- an N dangling bond (backed by two Si) near the interface of Si3N4 on the polar faces of GaN, 3.4 Å into the amorphous Si3N4 from interface 2, the N face, (000-1), of GaN against Si3N4: HSE (remark: one site in one model; this method missed its lab check) Fermi level position above the GaN VBM where the stable charge state changes between 0 and -1 1.71 eV, E_CBM(GaN) − ε(0/-1) 1.50 eV, 0/-1 CTL referenced to the VBM of amorphous Si3N4 1.33 eV, (0/-1) charge transition level below the CBM of amorphous Si3N4 3.12 eV
- H_i near the SiO2/GaN interfaces (polar faces of GaN), 3.6 Å into the amorphous SiO2 from interface 2, the N face, (000-1), of GaN against SiO2, bonded to 1 O at charge +1, bonded to 1 Ga at charge -1: HISS (remark: one site in one model; includes a wider rearrangement of the stack; the same calculation in HSE06 missed its lab check) Fermi level position above the GaN VBM where the stable charge state changes between +1 and -1 3.50 eV
- interstitial H near the interface of Al2O3 on GaN(0001), 5.1 Å into the GaN from interface 2, the N face, (000-1), of GaN against Al2O3, bonded to 1 N at charge +1, bonded to 3 Ga at charge -1: HSE (remark: one site in one model; this method missed its lab check) Fermi level position above the GaN VBM where the stable charge state changes between +1 and -1 2.87 eV, E_CBM(GaN) − ε(+1/-1) 0.34 eV, +1/-1 CTL referenced to the VBM of amorphous Al2O3 4.35 eV, (+1/-1) charge transition level below the CBM of amorphous Al2O3 1.08 eV
- single nitrogen vacancy near the interface of fully strained Al0.25Ga0.75N on (0001)-oriented GaN, 6.0 Å into the Al0.25Ga0.75N from interface 1, the Ga face, (0001), of GaN against Al0.25Ga0.75N, at a site bonded to 1 Al + 3 Ga: HSE (remark: one site in one model; this method missed its lab check) Fermi level position above the GaN VBM where the stable charge state changes between +3 and +1 0.62 eV, E_CBM(GaN) − ε(+3/+1) 2.59 eV, Fermi level position above the Al0.25Ga0.75N VBM where the stable charge state changes between +3 and +1 0.78 eV, E_CBM(Al0.25Ga0.75N) − ε(+3/+1) 2.93 eV